{"formula": "tetragonal Hf-V-Al compound HfV2Al4", "sg": "I4/mmm", "xc": "PBEsol", "DOS within ~0.4 eV of EF [states/eV per atom]": 0.581, "maximum phonon frequency at Γ (simulation cell) [cm-1]": 415.0}